Within r2SCAN, Li2MgTi2O6 (C2/m) is found to have an energy of formation of -3.0 eV/atom.
Within r²SCAN+rVV10, Mg7Bi5 (R3m) is found to have an energy of formation of -0.2 eV/atom.